Calculated properties

[r2SCAN meta-GGA] Ir₂Ni₂Co₃ (space group C2/m): states at the Fermi level per eV per atom of its element (Co 3d) = 0.94, states at the Fermi level per eV per atom of its element (Ni 3d) = 0.82, states at the Fermi level per eV per atom of its element (Ir 5d) = 0.73